First-principles data

At the RPBE level, interstitial C at the prismatic ⟨a⟩ edge dislocation in Co (P63/mmc) (Burgers vector 1/3⟨11-20⟩, line along [0001], glide plane (1-100), one defect per 8.2 Å of line) shows a distance between C and its closest neighboring atom in the bulk of 1.86 Å, a net charge on the carbon atom from Löwdin population analysis, in the bulk of -0.98 e and a Hirshfeld μ(C), bulk site of 0.07 μ_B.